First-principles data

According to HSE06 on r²SCAN geometries, an O atom (bonded to 1 In and 3 Zn; 3.54 Å from the defect) at an O vacancy holding one H (charge +1; as H on metal; the missing O was bonded to 2 In and 2 Zn; nearest metals In at 2.2 Å, Zn at 2.3 Å, Zn at 3.2 Å, In at 3.3 Å and Ga at 3.5 Å) in InGaZnO4 (amorphous, low density, 5.24 g/cm³) (remark: such values missed their lab check; a learned potential made the glass; includes a lasting rearrangement of the glass; the sign means little, as η is near 1) has a quadrupole coupling C_Q of ¹⁷O of -2.10 MHz.